Simulation summary

1. MnAl(HPO₄)₂(OH)·6H₂O (space group No. 2): r2SCAN+U+rVV10 shifted to the HSE06 gap refractive index at 589 nm nearly normal to the ac plane 1.53, RI at 589 nm (vibration direction 48° from a) 1.55, refractive index at 589 nm at 31° to the c axis 1.55
2. Na2Cu2PuS4 (space group C2/m): r2SCAN shifted to the HSE06 gap refractive index at 589 nm at 34° to the c axis 2.41, RI at 589 nm (vibration direction 31° from a) 3.05, n (λ = 589 nm, E at 29° to b) 2.95
3. Bi4Sb2S9 (space group C2/c): r2SCAN+rVV10 shifted to the HSE06 gap refractive index n for 589 nm light polarised nearly normal to the b–c plane 3.55, refractive index at 589 nm at 8° to the c axis 3.75, RI at 589 nm (along b) 4.01
4. C10H10Cu3N4O12 (space group P21/c): r2SCAN+rVV10 shifted to the HSE06 gap refractive index at 589 nm at 8° to the c axis 1.55, RI at 589 nm (along b) 1.94, refractive index n for 589 nm light polarised nearly normal to the b–c plane 1.98
5. Cd₃PtO₈B₂ (space group No. 12): r2SCAN shifted to the HSE06 gap RI at 589 nm (vibration direction 29° from a) 2.04, refractive index at 589 nm at 29° to the c axis 2.13, RI at 589 nm (along b) 2.15
6. PuErK₂Te₄ (space group No. 10): r2SCAN+rVV10 shifted to the HSE06 gap refractive index (589 nm, nearly ⊥ ab plane) 2.42, RI at 589 nm (vibration direction 6° from a) 2.81, RI at 589 nm (along b) 2.82
7. AlCaNaSi₂O₇ (space group No. 4): r2SCAN shifted to the HSE06 gap RI at 589 nm (along b) 1.60, refractive index at 589 nm at 15° to the c axis 1.60, RI at 589 nm (vibration direction 17° from a) 1.61; vs measured: AlCaNaSi2O7 (sodium melilite, P-421m): refractive index 1.58 (at 589 nm, in the basal plane)
8. Zn₃Mg₄Sb₂O₁₂ (space group No. 15): r2SCAN shifted to the HSE06 gap refractive index at 589 nm at 34° to the c axis 1.84, RI at 589 nm (along b) 1.86, RI at 589 nm (vibration direction 52° from a) 1.87
9. TaCrMg₂N₄ (space group No. 10): r2SCAN shifted to the HSE06 gap refractive index at 589 nm normal to the ab plane 2.87, a-axis refractive index at 589 nm 3.42, RI at 589 nm (along b) 3.45
10. RbAtF (space group No. 139): r2SCAN shifted to the HSE06 gap with spin–orbit coupling RI at 589 nm (polarization ⊥ c) 1.79, n (E ∥ c, λ = 589 nm) 2.81
11. InSc₂KS₄ (space group No. 187): r2SCAN shifted to the HSE06 gap RI at 589 nm (polarization ⊥ c) 2.90, n (E ∥ c, λ = 589 nm) 2.86
12. C₁₂H₁₃N₃O (space group No. 2): r2SCAN+rVV10 shifted to the HSE06 gap refractive index at 589 nm at 43° to the c axis 1.52, RI at 589 nm (vibration direction 45° from a) 1.87, refractive index at 589 nm at 49° to the c axis 1.99
13. PdLaF₇ (space group No. 14): r2SCAN shifted to the HSE06 gap RI at 589 nm (along b) 1.69, refractive index (589 nm, nearly ⊥ ab plane) 1.69, RI at 589 nm (vibration direction 10° from a) 1.71
14. IrSr₃LiO₆ (space group No. 15): r2SCAN shifted to the HSE06 gap RI at 589 nm (along b) 1.53, refractive index at 589 nm at 15° to the c axis 2.00, RI at 589 nm (vibration direction 18° from a) 3.41
15. Cr₂SrBaO₈ (space group No. 148): r2SCAN shifted to the HSE06 gap RI at 589 nm (polarization ⊥ c) 2.07, n (E ∥ c, λ = 589 nm) 2.05
16. Tb₂PrNa₃Te₆ (space group No. 12): r2SCAN+rVV10 shifted to the HSE06 gap refractive index at 589 nm normal to the ab plane 2.78, RI at 589 nm (along b) 3.11, a-axis refractive index at 589 nm 3.11